Simulation summary

Q: What does WC give for Nb5V3Pd (Imm2) (remark: doubtful: it includes the strain energy of another functional's geometry)?
A: The Nb8Pd–V8Pd mixing energy (I4/mmm endmembers as reference) is 39.21 meV/atom.